DFT results

InAlP₂ (P-4m2) (ε_[001] = -3%, uniaxial) was studied in PBE, where its electron band mass equals 0.23 m0.